{"compound": "AgCoCu₂In", "space_group": "Cmcm", "method": "MACE-MPA-0 (machine-learned potential)", "E_f [eV per atom]": 0.14}
{"compound": "ZrSnTe4", "space_group": "P2/m", "method": "rMS-RPBEl", "remark": "doubtful: it includes the strain energy of another functional's geometry", "E_f [eV per atom]": -0.47}
{"compound": "Ag₆AsPS₆", "space_group": "R3", "method": "rSCAN", "remark": "doubtful: it includes the strain energy of another functional's geometry", "E_f [eV per atom]": -0.17}
{"compound": "Au2Zn3", "space_group": "P-3m1", "method": "PET-MAD-S 1.6 (machine-learned potential)", "E_f [eV per atom]": -0.21}
{"compound": "Cu₂GeS₂Te", "space_group": "Imm2", "method": "PET-OMat-S (machine-learned potential)", "E_f [eV per atom]": -0.24}
{"compound": "Ba₂NaO₁₂Sr₂Ta₃", "space_group": "Fmmm", "method": "r2SCAN meta-GGA", "E_f [eV per atom]": -3.16}
{"compound": "PdSi₂Zr₂", "space_group": "Immm", "method": "SG4", "remark": "doubtful: it includes the strain energy of another functional's geometry", "E_f [eV per atom]": -1.07}
{"compound": "Mo₂SSe₄TeW", "space_group": "Cm", "method": "rev-vdW-DF2", "E_f [eV per atom]": -0.62}
{"compound": "GeO2", "space_group": "C2/c", "method": "SevenNet-l3i5+D3(BJ) (machine-learned potential)", "E_f [eV per atom]": -1.62, "lab value": "GeO2 (phase not stated): formation enthalpy -538 kJ/mol (298 K)"}
{"compound": "K₂Ni₄SeTe₃", "space_group": "Amm2", "method": "r2SCAN meta-GGA", "E_f [eV per atom]": -0.48}
{"compound": "Cd₂PbSe₄Zn", "space_group": "Cm", "method": "r2SCAN+SOC", "remark": "doubtful: it includes the strain energy of another functional's geometry", "E_f [eV per atom]": -0.64}
{"compound": "ScIrGa", "space_group": "P-62m", "method": "HSE06 hybrid DFT", "remark": "doubtful: it includes the strain energy of another functional's geometry", "E_f [eV per atom]": -0.96}